DFT results

Within ωB97M-V//r2SCAN+rVV10, the reaction O-H* + RuO4 → O-RuO3(OH)* on dehydrated a-SiO2 (1.4 free OH nm⁻², strained and exposed Si) (1.45 nm² cell) (remark: not checked against measurements; its electronic state is in doubt; one patch of a glass that a learned potential made; the slab has a lower form) is found to have a ΔE, separated reactants → adsorbed products of 0.54 eV. atomic N adsorbed on θ-TaN(0001), with a full layer of NH in the places of the next N (coverage 1.12 per nm²) was studied in vdW-DF2 (remark: an idealized termination; a bond of the surface opens), where its d_min(N_ads-Ta_surf) equals 2.13 Å. One impact of a neutral 25 eV He atom on uncovered W(100) substrate (incident along the normal, on a line that passes 0.77 Å from W at the top and 1.23 Å from W 1.5 Å below the top, slab at 0 K, at the moment of the greatest force on the projectile) was studied in RPBE on r2SCAN geometries (remark: not checked against measurements; one trajectory, not a mean), where its E_pot − E_pot(slab at rest, projectile at ∞) equals 22.98 eV. Within rev-vdW-DF2//r2SCAN+rVV10, the removal of one surface atom as SiBr(g) on initially bare Si0.5Ge0.5(100), with buckled dimers (p(2×2)), after adsorbing 3.3 Br per nm² (1.23 nm² cell) (remark: not checked against measurements; an upper bound; one random arrangement of the alloy) is found to have a removal energy at the easiest site found, with any ligands taken from the surface of 4.49 eV. Within HSE06 on r2SCAN geometries, a Zn atom (bonded to 3 O and 1 H; to 4 O without the defect; 1.86 Å from the defect) at an O vacancy holding two H (charge 0; as two H on metals; the missing O was bonded to 1 In and 3 Zn; nearest metals Zn at 1.9 Å, In at 2.0 Å, Zn at 2.1 Å, Zn at 2.9 Å and Zn at 3.1 Å) in low-density non-crystalline InGaZnO4 (mass density 4.75 g/cm³) (remark: such values missed their lab check; a learned potential made the glass) is found to have a ⁶⁷Zn quadrupole coupling constant (C_Q) of 28.4 MHz. MoH2(ads) → MoH(ads) + H(ads) on the Mo(110) surface was studied in optB88-vdW//rev-vdW-DF2 (remark: this method puts whole depositions too far uphill), where its energy of reaction with all species adsorbed separately equals 0.05 eV. Within PBEsol (partly with r2SCAN force constants) + T-matrix and Boltzmann transport, a Si atom occupying an As lattice site in c-BAs (charge -1, no free-carrier scattering) (remark: the same calculation in r2SCAN missed its lab check on dopants that give free carriers) is found to have a lattice thermal conductivity κL (300 K, 1e17 defects/cm³) of 1240 W/(m K), a lattice thermal conductivity κL (300 K, 1e18 defects/cm³) of 1150 W/(m K), a lattice thermal conductivity at 300 K for a defect concentration of 1 × 10¹⁹ cm⁻³ of 715 W/(m K), a κL at 300 K with 1 × 10²⁰ defects/cm³ of 251 W/(m K) and a lattice thermal conductivity at 300 K for a defect concentration of 1 × 10²¹ cm⁻³ of 93.9 W/(m K). Within r2SCAN+rVV10, the reaction B-O + HF → B-F + H-O of one molecule with one B-O bond in Si30B8O72 glass (a borosilicate with cation ratio B:Si = 4:15) (at one 1.37 Å bond picked for a low transition state, with the attacked B bonded to 3 O, and the leaving O to 1 B and 1 Si at an angle of 124° to the bond, with the molecule beside it, before it reacts) (remark: the glass is a bond-switching model) is found to have a QTAIM charge of the attacked B center of 2.44 e, a leaving O Bader charge of -1.62 e, a Bader charge on the F atom of the molecule of -0.80 e and a net atomic charge of the transferred H from Bader analysis of 0.76 e. The reaction SiHCl* → SiCl* + H* (decomposition of an adsorbed fragment; the group's H moves to a surface Si atom that is bonded to its site) bridging neighbouring atoms of two dimers in one row (Si and Si) on otherwise adsorbate-free Si(001)-(2×1) (2.36 nm² cell) was studied in transition-state theory on RPBE//r2SCAN+rVV10 (remark: r2SCAN+rVV10 missed its lab check on barriers; a spin crossing wasn't calculated; a state with two lone dangling bonds may have a lower, spin-polarized form), where its log10 of the rate constant in s⁻¹ at 400 °C equals 9.9, its log10 of the rate constant in s⁻¹ at 600 °C equals 10.7, its log10 of the rate constant in s⁻¹ at 800 °C equals 11.2 and its log10 of the rate constant in s⁻¹ at 1000 °C equals 11.5. Within ωB97X-D3(BJ), gaseous HfCl2Br⁺ (singlet, cation of: bromodichlorohafnium) is found to have an ω_harm (mode 1 of 6, numbered by increasing wavenumber) of 67 cm⁻¹, an ω_harm (mode 2 of 6, numbered by increasing wavenumber) of 89 cm⁻¹, an ω_harm (mode 3 of 6, numbered by increasing wavenumber) of 106 cm⁻¹, an ω_harm (mode 4 of 6, numbered by increasing wavenumber) of 313 cm⁻¹, an ω_harm (mode 5 of 6, numbered by increasing wavenumber) of 446 cm⁻¹ and an ω_harm (mode 6 of 6, numbered by increasing wavenumber) of 452 cm⁻¹. Within RPBE-D3//r2SCAN+rVV10, hexafluorobutadiene adsorbed on fluorinated monoclinic HfO2(001), with 7.6 bridging F per nm² (coverage 0.95 per nm², reacted: split into C4F5 (on Hf and O) and F (on Hf), 1 C-F bond opened) (remark: not checked against measurements; one of several forms of this termination; the surface is metastable, as it has a lower form; other products may be lower) is found to have a reactive chemisorption energy, gas-phase reference (negative = exothermic) of -1.39 eV. one Ag atom on substrate-free monolayer 1H-WS2 with one vacant W site was studied in r2SCAN+rVV10 (remark: not checked against measurements; leaving the opening costs more), where its out-of-plane migration barrier through the layer from the landing site equals 0.02 eV.